Simulation summary

monoclinic HfO2 in P21/c, Y on Hf's site next to Zr on Hf's site, charge 0, spin 1/2, about C1 symmetry, nucleus: O with 3 Hf at 2.05 to 2.17 Å, 2.62 Å from the atom with the most spin
functional: DD-PBE0 on HSE06 geometries
Fermi contact hyperfine coupling a_iso of ¹⁷O: -14.9 MHz
anisotropic ¹⁷O hyperfine coupling constant b (A∥ = a + 2b): -16.0 MHz
quadrupolar coupling constant χ of oxygen-17: -1.45 MHz
spin density integrated over the atom's Voronoi cell: 0.095 electrons